DFT results

Compound	Space group	Functional	Result
C2HCsN8	Pc, no. 7	r2SCAN+rVV10	mean Bader basin volume V_Bader of Cs 35.4 Å^3; mean Bader basin volume V_Bader of C 6.7 Å^3; mean Bader basin volume V_Bader of N 13.6 Å^3; mean Bader basin volume V_Bader of H 1.9 Å^3
Y12ScC7	R-3	r2SCAN meta-GGA	mean Bader basin volume V_Bader of Y 22.9 Å^3; mean Bader basin volume V_Bader of Sc 10.7 Å^3; mean Bader basin volume V_Bader of C 21.2 Å^3